Simulation summary

DFT-r2SCAN predicts that CaMgZr₂O₆ (Pmn2₁) has an E_f of -3.48 eV per atom.
TPSS predicts that Zn2Al2SiGeO8F2 (C2) (remark: doubtful: it includes the strain energy of another functional's geometry) has an E_f of -2.43 eV per atom.
DFT-r2SCAN predicts that MnSn₄ (Fmmm) has an E_f of 0.05 eV per atom.
PET-OMAD-S (machine-learned potential) gives Ta₂Re₂S₆TeSe (Cm) an E_f of -0.71 eV per atom.
DFT-r2SCAN gives Au₂In (C2/m) an E_f of -0.15 eV per atom.
PET-OMAD-S (machine-learned potential) predicts that MgPd6Ga (P4/mmm) has an E_f of -0.47 eV per atom.
PET-OMAD-S (machine-learned potential) predicts that Pt₅AlGe (P4/mmm) has an E_f of -0.58 eV per atom.
MACE-MPA-0 (machine-learned potential) predicts that Gd₄BiSbO₄ (P4/mmm) has an E_f of -2.76 eV per atom.
DFT-PBEsol gives TaNbB₄ (Cmmm) an E_f of -0.76 eV per atom.
PET-MAD-S 1.6 (machine-learned potential) predicts that Ca₃Ag₃BiP₂ (P6̄) has an E_f of -0.76 eV per atom.
DFT (LDA) gives trimanganese silicide (P6₃/mmc) (remark: not the ground state; doubtful) an E_f of -0.25 eV per atom. When Mn3Si (Fm-3m) is measured, the formation enthalpy is -137 kJ/mol (298 K).
DFT-r2SCAN predicts that Sr₃Fe₂SnS₉ (P3̄m1) (remark: doubtful: it includes the strain energy of another functional's geometry) has an E_f of -0.94 eV per atom.
SevenNet-0 (machine-learned potential) gives NaRuO₃ (P2₁/m) an E_f of -1.18 eV per atom.
r2SCAN-L predicts that Ba3Ti2O7 (Imm2) (remark: doubtful: it includes the strain energy of another functional's geometry) has an E_f of -3.27 eV per atom.
DFT (LDA) predicts that CuAl2PSe2 (I-4m2) has an E_f of -0.61 eV per atom.
DFT-r2SCAN gives Rb₄HfSe₄ (I4̄2m) an E_f of -1.43 eV per atom.
DFT-r2SCAN gives RbSbF₄ (C2) an E_f of -2.75 eV per atom.
DFT-PBEsol predicts that WMoAuAl₅ (Pmm2) has an E_f of -0.27 eV per atom.
DFT (LDA) gives Ti₂VNi₃ (R3̄m) an E_f of -0.32 eV per atom.
rev-vdW-DF2 predicts that SiAsS₃ (C2/m) has an E_f of -0.47 eV per atom.
r2SCAN-L predicts that TaWSi2C4 (P3m1) has an E_f of 0.05 eV per atom.
PET-MAD-S 1.6 (machine-learned potential) predicts that In₄BSb₅ (R3̄m) has an E_f of 0.26 eV per atom.
PET-OMat-S (machine-learned potential) gives Cd2SnGeP2Bi2 (C2) an E_f of 0.06 eV per atom.
DFT-PBEsol predicts that MgCdZnS3 (P63mc) has an E_f of -0.94 eV per atom.
DFT-HSE06 gives Mo₂Cr₂C₃ (C2/m) (remark: doubtful: it includes the strain energy of another functional's geometry) an E_f of 0.30 eV per atom.
PET-OMat-S (machine-learned potential) predicts that CoNiB₂ (Amm2) has an E_f of -0.29 eV per atom.
DFT (LDA) gives CrFeIr₂ (P2/m) (remark: doubtful: it includes the strain energy of another functional's geometry) an E_f of -0.19 eV per atom.
DFT-r2SCAN predicts that Sc₂TiVO₆ (R3) (remark: not the ground state) has an E_f of -3.40 eV per atom.
TM gives cadmium indium oxide (P4̄2m) an E_f of -1.23 eV per atom.
SG4 gives MgPbSn₂Se₄ (P2/m) an E_f of -0.62 eV per atom.
DFT (LDA) predicts that CoTe5 (Cmmm) (remark: doubtful: it includes the strain energy of another functional's geometry) has an E_f of 0.05 eV per atom.
DFT-HSE06 gives Sc₂Pt₂Al (Immm) an E_f of -1.29 eV per atom.